Ga2O3 in C2/m (β-gallia-type structure, axes b < c < a, β = 104°, in tension along [10-1], other stresses relaxed) was studied in r2SCAN (remark: past the first instability in r2SCAN; on a coarse k-mesh that may miss the band edges), where its bandgap at the r2SCAN peak stress equals 2.41 eV.